amorphous In-Ga oxide (In:Ga = 1:5), O atom (bonded to 1 In and 2 Ga; 2.69 Å from the defect) at an O vacancy with one H 3.0 Å away (charge -1; as H on metal; the missing O was bonded to 3 Ga; the metals nearest to the vacant site are Ga at 1.4 Å, Ga at 1.7 Å, Ga at 2.2 Å, Ga at 3.5 Å and Ga at 3.5 Å) by LAK on r²SCAN geometries (remark: such values missed their lab check; a learned potential made the glass; metals trap two of the electrons, and in HSE06 such forms are almost never as stable as charge +1; includes a lasting rearrangement of the glass) → electric quadrupole coupling constant C_Q of the O-17 nucleus 5.56 MHz
amorphous Ga-Zn oxide (Ga:Zn = 2:1), O atom (bonded to 3 Ga at 1.86 to 2.21 Å), defect-free, quenched sample 4 by HSE06 on r²SCAN geometries (remark: such values missed their lab check; a learned potential made the glass) → electric quadrupole coupling constant C_Q of the O-17 nucleus 6.79 MHz
amorphous InGaZnO4, O atom (bonded to 1 In, 1 Ga and 1 Zn; 2.52 Å from the defect) at an O vacancy holding one H (charge -1; as H on metal; the missing O was bonded to 2 Ga and 1 Zn; nearest metals Ga at 1.4 Å, Zn at 1.9 Å, Ga at 2.3 Å, Ga at 3.0 Å and Zn at 3.4 Å) by LAK on r²SCAN geometries (remark: such values missed their lab check; a learned potential made the glass; it may ionize in a larger cell; metals trap two of the electrons, and in HSE06 such forms are almost never as stable as charge +1) → electric quadrupole coupling constant C_Q of the O-17 nucleus 4.22 MHz
amorphous gallium-zinc oxide (5:1 Ga:Zn), O atom (bonded to 2 Ga and 1 Zn; 3.67 Å from the defect) at interstitial H (charge -1; as H on metal; nearest metals Ga at 1.6 Å, Ga at 2.3 Å, Ga at 2.8 Å, Ga at 2.9 Å and Zn at 3.0 Å) by HSE06 on r²SCAN geometries (remark: such values missed their lab check; a learned potential made the glass; usually not the lowest form at this charge) → electric quadrupole coupling constant C_Q of the O-17 nucleus 5.28 MHz